Simulation summary

crystal & case & theory & remark & result \\
\hline
TS3 for Si–O bond cleavage in Si(OH)$_3$-OSi(OH)$_3$ (SiO$_2$ cluster model) by aqueous OH⁻ & 6 further explicit waters, etchant at 1 mol/L, associative path; at this point: Si-O breaks & B3LYP-D4/C-PCM & - & length of the Si–O bond to the leaving group 2.278 Å; magnitude of the imaginary wavenumber 182 cm^-1 \\
a-In–Ga–Zn–O with cation ratio In:Ga:Zn = 10:1:1 & O atom (of those within 4 Å) whose 1s level changes most at an O vacancy holding two H (charge 0) & LAK ΔSCF on r²SCAN geometries & not checked against measurements; a learned potential made the glass & mean shift in O 1s core-electron binding energy (ΔCEBE) across 4 sites, measured from the oxygen average in the defect-free film -0.07 eV; ΔBE(O 1s) relative to the O mean in the defect-free film (min of 4 sites) -0.70 eV; highest O 1s core-level shift among 4 sites, relative to the mean O 1s binding energy of the defect-free film 0.36 eV; 1σ scatter in ΔE$_B$(O 1s) over 4 sites 0.45 eV \\
diamond cubic Si & W interstitial defect, net spin 1 μB at charge +1 and 0 μB at charge 0 & r²SCAN & such values missed their lab check & free-to-bound emission linewidth at 0 K (electron capture in charge state +1) 0.10 eV \\
low-density non-crystalline InGaZnO$_4$ (mass density 4.75 g/cm³) & O atom (bonded to 1 In, 1 Ga and 1 Zn at 1.84 to 2.14 Å), defect-free, quenched sample 1 & HSE06 on r²SCAN geometries & such values missed their lab check; a learned potential made the glass & nuclear quadrupole coupling constant C_Q of ¹⁷O 4.22 MHz \\